Simulation summary

Crystal  Symmetry  Functional  Result
Sc5Rh6Sn  Cmmm  r²SCAN  unscreened plasma frequency 3.47 eV; Fermi-surface rms average of v_F 4.50 ×10⁵ m/s; ρ_0λ product 19.9 ×10⁻¹⁶ Ω m²; smallest principal plasma frequency 3.00 eV; largest principal plasma frequency 3.75 eV; ρλ product along the best axis 16.3 ×10⁻¹⁶ Ω m²
intermetallic ScMgAuZn  F-43m, no. 216  r²SCAN  unscreened plasma frequency 5.58 eV; Fermi-surface rms average of v_F 6.29 ×10⁵ m/s; ρ_0λ product 11.1 ×10⁻¹⁶ Ω m²
intermetallic ScRhAl  P-62m, no. 189  r²SCAN  unscreened plasma frequency 3.54 eV; Fermi-surface rms average of v_F 3.70 ×10⁵ m/s; ρ_0λ product 15.9 ×10⁻¹⁶ Ω m²; smallest principal plasma frequency 2.85 eV; largest principal plasma frequency 4.63 eV; ρλ product along the best axis 8.91 ×10⁻¹⁶ Ω m²
La3Ag4Si2  C2/m  r²SCAN  unscreened plasma frequency 2.58 eV; Fermi-surface rms average of v_F 4.66 ×10⁵ m/s; ρ_0λ product 37.3 ×10⁻¹⁶ Ω m²; smallest principal plasma frequency 1.88 eV; largest principal plasma frequency 2.87 eV; ρλ product along the best axis 31.0 ×10⁻¹⁶ Ω m²
Sr3Cu9Si2 (strontium copper silicide)  Immm, no. 71  r²SCAN  unscreened plasma frequency 4.21 eV; Fermi-surface rms average of v_F 5.99 ×10⁵ m/s; ρ_0λ product 17.6 ×10⁻¹⁶ Ω m²; smallest principal plasma frequency 2.42 eV; largest principal plasma frequency 4.95 eV; ρλ product along the best axis 13.0 ×10⁻¹⁶ Ω m²
Sc3Co2Ni  P4/mmm  r²SCAN  unscreened plasma frequency 4.80 eV; Fermi-surface rms average of v_F 6.19 ×10⁵ m/s; ρ_0λ product 13.6 ×10⁻¹⁶ Ω m²; smallest principal plasma frequency 4.46 eV; largest principal plasma frequency 4.96 eV; ρλ product along the best axis 12.5 ×10⁻¹⁶ Ω m²
SrAu2Si2 (strontium gold silicide)  P4/nmm, no. 129  r²SCAN  unscreened plasma frequency 5.31 eV; Fermi-surface rms average of v_F 7.88 ×10⁵ m/s; ρ_0λ product 14.3 ×10⁻¹⁶ Ω m²; smallest principal plasma frequency 4.32 eV; largest principal plasma frequency 5.75 eV; ρλ product along the best axis 12.4 ×10⁻¹⁶ Ω m²
intermetallic Hf4Pd2In5  P2/m, no. 10  r²SCAN  unscreened plasma frequency 3.04 eV; Fermi-surface rms average of v_F 3.81 ×10⁵ m/s; ρ_0λ product 23.0 ×10⁻¹⁶ Ω m²; smallest principal plasma frequency 2.37 eV; largest principal plasma frequency 3.92 eV; ρλ product along the best axis 15.2 ×10⁻¹⁶ Ω m²
intermetallic SrCa2Sn9  P4/mmm, no. 123  r²SCAN  unscreened plasma frequency 4.55 eV; Fermi-surface rms average of v_F 9.02 ×10⁵ m/s; ρ_0λ product 23.2 ×10⁻¹⁶ Ω m²; smallest principal plasma frequency 4.54 eV; largest principal plasma frequency 4.57 eV; ρλ product along the best axis 23.1 ×10⁻¹⁶ Ω m²
Ta3Nb2W  Imma  r²SCAN  unscreened plasma frequency 7.17 eV; Fermi-surface rms average of v_F 5.66 ×10⁵ m/s; ρ_0λ product 5.77 ×10⁻¹⁶ Ω m²; smallest principal plasma frequency 6.38 eV; largest principal plasma frequency 7.92 eV; ρλ product along the best axis 4.70 ×10⁻¹⁶ Ω m²
intermetallic HfZrMnFe  F-43m, no. 216  r²SCAN  unscreened plasma frequency 5.21 eV; Fermi-surface rms average of v_F 4.18 ×10⁵ m/s; ρ_0λ product 8.27 ×10⁻¹⁶ Ω m²; transport spin polarization 19 %
Sr2LaInO (strontium lanthanum indium oxide)  P4/mmm, no. 123  r²SCAN+rVV10  unscreened plasma frequency 0.83 eV; Fermi-surface rms average of v_F 2.27 ×10⁵ m/s; ρ_0λ product 183 ×10⁻¹⁶ Ω m²; smallest principal plasma frequency 0.59 eV; largest principal plasma frequency 0.93 eV; ρλ product along the best axis 151 ×10⁻¹⁶ Ω m²
Sc2Nb3Ge4 (scandium niobium germanide)  P21/c, no. 14  r²SCAN  unscreened plasma frequency 2.42 eV; Fermi-surface rms average of v_F 3.03 ×10⁵ m/s; ρ_0λ product 27.1 ×10⁻¹⁶ Ω m²; smallest principal plasma frequency 2.26 eV; largest principal plasma frequency 2.61 eV; ρλ product along the best axis 23.3 ×10⁻¹⁶ Ω m²
Ac2AuO2  I4/mmm  r²SCAN  unscreened plasma frequency 3.27 eV; Fermi-surface rms average of v_F 5.36 ×10⁵ m/s; ρ_0λ product 24.8 ×10⁻¹⁶ Ω m²; smallest principal plasma frequency 1.29 eV; largest principal plasma frequency 3.90 eV; ρλ product along the best axis 17.3 ×10⁻¹⁶ Ω m²
intermetallic CaSc3Ru2  P4/mmm, no. 123  r²SCAN  unscreened plasma frequency 3.78 eV; Fermi-surface rms average of v_F 4.64 ×10⁵ m/s; ρ_0λ product 17.8 ×10⁻¹⁶ Ω m²; smallest principal plasma frequency 3.34 eV; largest principal plasma frequency 4.53 eV; ρλ product along the best axis 13.6 ×10⁻¹⁶ Ω m²
Y3Al3Si2 (yttrium aluminum silicide)  Cmcm, no. 63  r²SCAN  unscreened plasma frequency 2.93 eV; Fermi-surface rms average of v_F 4.21 ×10⁵ m/s; ρ_0λ product 25.1 ×10⁻¹⁶ Ω m²; smallest principal plasma frequency 2.87 eV; largest principal plasma frequency 2.98 eV; ρλ product along the best axis 23.6 ×10⁻¹⁶ Ω m²
SrMgCuGe2  I-4m2  r²SCAN  unscreened plasma frequency 4.31 eV; Fermi-surface rms average of v_F 7.97 ×10⁵ m/s; ρ_0λ product 21.5 ×10⁻¹⁶ Ω m²; smallest principal plasma frequency 3.82 eV; largest principal plasma frequency 4.54 eV; ρλ product along the best axis 20.0 ×10⁻¹⁶ Ω m²
La4Cu3Sb8  P-4m2  r²SCAN+rVV10  unscreened plasma frequency 4.21 eV; Fermi-surface rms average of v_F 7.34 ×10⁵ m/s; ρ_0λ product 23.7 ×10⁻¹⁶ Ω m²; smallest principal plasma frequency 0.96 eV; largest principal plasma frequency 5.11 eV; ρλ product along the best axis 16.3 ×10⁻¹⁶ Ω m²
intermetallic La6Y5Mg  Immm, no. 71  r²SCAN  unscreened plasma frequency 2.58 eV; Fermi-surface rms average of v_F 2.93 ×10⁵ m/s; ρ_0λ product 23.1 ×10⁻¹⁶ Ω m²; smallest principal plasma frequency 2.16 eV; largest principal plasma frequency 3.21 eV; ρλ product along the best axis 15.4 ×10⁻¹⁶ Ω m²
intermetallic SrMg6Cu6  Immm, no. 71  r²SCAN  unscreened plasma frequency 5.28 eV; Fermi-surface rms average of v_F 6.63 ×10⁵ m/s; ρ_0λ product 12.8 ×10⁻¹⁶ Ω m²; smallest principal plasma frequency 5.12 eV; largest principal plasma frequency 5.43 eV; ρλ product along the best axis 12.4 ×10⁻¹⁶ Ω m²
intermetallic LiSr4Tl3  R-3m, no. 166  r²SCAN  unscreened plasma frequency 3.07 eV; Fermi-surface rms average of v_F 5.13 ×10⁵ m/s; ρ_0λ product 28.0 ×10⁻¹⁶ Ω m²; smallest principal plasma frequency 3.02 eV; largest principal plasma frequency 3.17 eV; ρλ product along the best axis 26.1 ×10⁻¹⁶ Ω m²
Ca3Pt2Ga3  Cmcm  r²SCAN  unscreened plasma frequency 3.14 eV; Fermi-surface rms average of v_F 3.95 ×10⁵ m/s; ρ_0λ product 21.2 ×10⁻¹⁶ Ω m²; smallest principal plasma frequency 1.56 eV; largest principal plasma frequency 3.89 eV; ρλ product along the best axis 14.6 ×10⁻¹⁶ Ω m²
intermetallic La2Cu2In3  C2/m, no. 12  r²SCAN  unscreened plasma frequency 3.04 eV; Fermi-surface rms average of v_F 3.88 ×10⁵ m/s; ρ_0λ product 22.8 ×10⁻¹⁶ Ω m²; smallest principal plasma frequency 2.77 eV; largest principal plasma frequency 3.22 eV; ρλ product along the best axis 21.0 ×10⁻¹⁶ Ω m²
Au5In2  C2/c  r²SCAN  unscreened plasma frequency 6.74 eV; Fermi-surface rms average of v_F 11.2 ×10⁵ m/s; ρ_0λ product 12.6 ×10⁻¹⁶ Ω m²; smallest principal plasma frequency 6.42 eV; largest principal plasma frequency 7.01 eV; ρλ product along the best axis 11.5 ×10⁻¹⁶ Ω m²
IrCuGe4 (iridium copper germanide)  I4/mcm, no. 140  r²SCAN  unscreened plasma frequency 2.63 eV; Fermi-surface rms average of v_F 5.37 ×10⁵ m/s; ρ_0λ product 41.4 ×10⁻¹⁶ Ω m²; smallest principal plasma frequency 1.70 eV; largest principal plasma frequency 3.88 eV; ρλ product along the best axis 20.7 ×10⁻¹⁶ Ω m²
CaAgIn5  P4/mmm  r²SCAN  unscreened plasma frequency 6.53 eV; Fermi-surface rms average of v_F 9.91 ×10⁵ m/s; ρ_0λ product 12.2 ×10⁻¹⁶ Ω m²; smallest principal plasma frequency 5.70 eV; largest principal plasma frequency 6.91 eV; ρλ product along the best axis 11.2 ×10⁻¹⁶ Ω m²
Cr6CN3  P1, no. 1  r²SCAN  unscreened plasma frequency 1.07 eV; Fermi-surface rms average of v_F 1.41 ×10⁵ m/s; ρ_0λ product 64.9 ×10⁻¹⁶ Ω m²; smallest principal plasma frequency 0.76 eV; largest principal plasma frequency 1.41 eV; ρλ product along the best axis 38.6 ×10⁻¹⁶ Ω m²
Y4GaC2S  P-6m2, no. 187  r²SCAN  unscreened plasma frequency 2.49 eV; Fermi-surface rms average of v_F 2.68 ×10⁵ m/s; ρ_0λ product 38.9 ×10⁻¹⁶ Ω m²; smallest principal plasma frequency 0.36 eV; largest principal plasma frequency 3.04 eV; ρλ product along the best axis 27.4 ×10⁻¹⁶ Ω m²
intermetallic Ir4PtAl5  P4/mmm, no. 123  r²SCAN  unscreened plasma frequency 4.74 eV; Fermi-surface rms average of v_F 8.38 ×10⁵ m/s; ρ_0λ product 21.4 ×10⁻¹⁶ Ω m²; smallest principal plasma frequency 4.27 eV; largest principal plasma frequency 5.57 eV; ρλ product along the best axis 16.6 ×10⁻¹⁶ Ω m²
intermetallic PdCu4Zn  C2/m, no. 12  r²SCAN  unscreened plasma frequency 6.95 eV; Fermi-surface rms average of v_F 9.48 ×10⁵ m/s; ρ_0λ product 9.98 ×10⁻¹⁶ Ω m²; smallest principal plasma frequency 5.81 eV; largest principal plasma frequency 8.08 eV; ρλ product along the best axis 7.68 ×10⁻¹⁶ Ω m²
intermetallic BaSrZn4  Imm2, no. 44  r²SCAN  unscreened plasma frequency 3.23 eV; Fermi-surface rms average of v_F 4.38 ×10⁵ m/s; ρ_0λ product 25.2 ×10⁻¹⁶ Ω m²; smallest principal plasma frequency 2.99 eV; largest principal plasma frequency 3.62 eV; ρλ product along the best axis 21.2 ×10⁻¹⁶ Ω m²
SrMg3Au  P21/m  r²SCAN  unscreened plasma frequency 4.31 eV; Fermi-surface rms average of v_F 5.86 ×10⁵ m/s; ρ_0λ product 17.1 ×10⁻¹⁶ Ω m²; smallest principal plasma frequency 3.81 eV; largest principal plasma frequency 5.08 eV; ρλ product along the best axis 13.2 ×10⁻¹⁶ Ω m²